Simulation summary

At the r2SCAN level, the Ni-Au-Cu-Sn compound Ni3Au2CuSn2 (Pm, monoclinic) shows an enthalpy of formation of 0.0 eV/atom. At the WC level, the Lu-Rh-Ni compound LuRh2Ni (P4/mmm, tetragonal) shows a theoretical band gap of 0.0 eV. At the PBEsol level, Au2CdGeSe2Te2 (Fmm2) shows a mean atomic volume of 28 Å3/atom. According to r2SCAN, Co2PtNi (Pmmm) has a local orbital moment on the most magnetic species of 0.086 μB, a Hill-averaged Poisson ratio of 0.315, a longitudinal wave speed cL in a polycrystal of 5.241 km/s, a polycrystalline shear wave velocity of 2.725 km/s and a θD from elastic constants of 395.9 K. According to SCAN, the Ta-Pt compound TaPt7 (C2/m, monoclinic) has a density of states within about 0.2 eV of the Fermi energy of 0.653 states/eV per atom. At the PET-OMat-S (machine-learned potential) level, molybdenum manganese tin carbide (Mo3MnSn2C2) (P3m1, trigonal) (remark: without LO-TO splitting) shows a highest phonon wavenumber at q = 0 (without LO–TO splitting) of 572 cm⁻¹. According to HSE06, Mg2Zn3S2Se3 (Imm2) has a lattice parameter a of 4.010 Å, a unit-cell parameter b of 4.020 Å, a cell length c of 28.54 Å, a mass density of 3.941 g/cc, an average nearest-neighbor distance of 2.447 Å and a shortest Mg nearest-neighbour distance of 2.453 Å. According to PBEsol, InAl7As7Bi (Cm, monoclinic) has a CBM effective mass of 0.08 m0. According to r2SCAN, C12H8Br2AuN4 (P-1, triclinic) has a lattice parameter a of 7.430 Å, a unit-cell parameter b of 7.471 Å, a cell length c of 8.079 Å, a mass density of 2.603 g/cc, an average nearest-neighbor distance of 1.288 Å and a shortest Br nearest-neighbour distance of 2.648 Å. According to LDA, CrPTe3 (C2/m, monoclinic) (-2% biaxial strain in the (001) plane) has a theoretical band gap of 0.0 eV. At the WC level, Y3Fe2Co6Ni (R-3m) shows a net magnetization of 1.0 μB/atom. According to optB88-vdW, MnPbSb2O8 (Cmmm, orthorhombic) (on the lattice of MnSnSb2O8) has a density of states within about 0.4 eV of the Fermi energy of 0.213 states/eV per atom, a spin polarization near the Fermi level of 48.49 % and a largest local magnetic moment (spin contribution) of 4.049 μB. According to r2SCAN, the Ti-Nb-Al compound Ti2NbAl9 (C2/m, monoclinic) (+3% biaxial strain in the (001) plane) has a mean atomic volume of 16 Å3/atom. According to r2SCAN, calcium iridate (CaIrO3) (P6322, hexagonal) (+1.5% biaxial strain in the (0001) plane) (remark: doubtful) has a strain-induced change in total energy of 3.644 meV/atom. At the PBEsol level, the Rh-Pd compound RhPd (I41/amd, tetragonal) (+3% uniaxial strain along [001]) shows a density of states within about 0.2 eV of the Fermi energy of 1.755 states/eV per atom, a Fermi-surface average of vF of 3.049 10⁵ m/s, a strain-induced change in total energy of 8.587 meV/atom and a σ (uniaxial, tension positive) of 6.545 GPa. According to PBEsol, ordered Be2MgSe0.5Te2.5 (Cm, monoclinic) has an enthalpy of formation of -0.5 eV/atom. According to PBEsol, scandium indium selenide (ScInSe2) (R-3m, rhombohedral) (on the lattice of DyInSe2) has a bulk modulus K of 32 GPa. According to LDA, GeS2 (I-42d) (-1% biaxial strain in the (100) plane) has a CBM effective mass of 0.62 m0. At the r2SCAN level, the Mn-Ag-Cu compound MnAgCu2 (R-3m, rhombohedral) (at 10 GPa) shows a mean atomic volume of 13 Å3/atom. At the MACE-MPA-0+D3(BJ) (machine-learned potential) level, CaZrSiGeO7 (P1, triclinic) shows a mean atomic volume of 13 Å3/atom. According to HSE06, PtPd4Cu3 (Pmmm) has a density of states within about 0.2 eV of the Fermi energy of 0.535 states/eV per atom. At the PET-OMat-S+D3(BJ) (machine-learned potential) level, carbon disulphide (CS2) (Cmce, orthorhombic) shows a mean atomic volume of 26 Å3/atom. According to rev-vdW-DF2, manganese disulfide (MnS2) (P-3m1, trigonal) (+2.4% biaxial strain in the (0001) plane) has a density of states within about 0.2 eV of the Fermi energy of 0.463 states/eV per atom, a Fermi-surface average of vF of 2.283 10⁵ m/s, a spin polarization near the Fermi level of -60.02 %, a largest local magnetic moment (spin contribution) of 2.831 μB, a magnetocrystalline anisotropy energy (positive for an easy axis) of -0.023 meV/atom and a MAE density (easy axis if positive) of -0.214 MJ/m³. Measurements on unstrained MnS2 (pyrite, Pa-3) find an ordered moment of 5 μB (for Mn). According to BLYP, Y2Ir2Co (Immm) has a density of states within about 0.2 eV of the Fermi energy of 1.069 states/eV per atom, a spin polarization near the Fermi level of -42.67 % and a largest local magnetic moment (spin contribution) of 1.110 μB. According to LDA, ordered BaHg2Si1.5Ge0.5O7 (Pm, monoclinic) (remark: doubtful: it includes the strain energy of another functional's geometry) has an enthalpy of formation of -2.2 eV/atom. At the MS-PBEl level, tantalum gallium carbide (Ta5Ga2C3) (R-3m, rhombohedral) (remark: doubtful: it includes the strain energy of another functional's geometry) shows an enthalpy of formation of -0.6 eV/atom. At the MACE-MPA-0 (machine-learned potential) level, platinum nickel palladium germanide (Pt2NiPdGe2) (P-4m2, tetragonal) shows a single-crystal elastic constant C11 of 190.9 GPa, a single-crystal elastic constant C12 of 158.4 GPa, a single-crystal elastic constant C13 of 144.3 GPa, a single-crystal elastic constant C33 of 267.1 GPa and a single-crystal elastic constant C44 of -98.74 GPa. According to PBEsol+DMFT, L21 MnCo2Si (-2.4% biaxial strain in the (001) plane) has a maximum long-time d-shell magnetic moment in the paramagnetic phase of 3.196 μB and a largest instantaneous d-shell magnetic moment of 3.416 μB. According to PBEsol, the Sc-Pt-Pd-Cu compound ScPtPdCu (Pmmm, orthorhombic) has an enthalpy of formation of -0.8 eV/atom. At the PET-MAD-S 1.6 (machine-learned potential) level, Ta2TiGe3C6 (P3m1) shows a Hill shear modulus of 93.39 GPa, a Young's modulus (Voigt–Reuss–Hill average) of 238.6 GPa, a single-crystal elastic constant C11 of 326.6 GPa, a single-crystal elastic constant C12 of 93.42 GPa, a single-crystal elastic constant C13 of 108.6 GPa and a single-crystal elastic constant C33 of 334.1 GPa. According to HSE06+D3, C8O4Se2 (Pnnm, orthorhombic) (at 0.5 GPa) has a theoretical minimum vertical band gap of 2.149 eV. According to HSE06+D3, C9H10P2 (P21, monoclinic) has a mean atomic volume of 11 Å3/atom.